{"compound": "Mo2 S5 Se1 Ta1", "space_group": "#8", "method": "vdW-DF2", "remark": "doubtful: it includes the strain energy of another functional's geometry", "alloy formation enthalpy from the Cm parent compounds TaMo2Se6 and TaMo2S6 [meV/atom]": -1.841}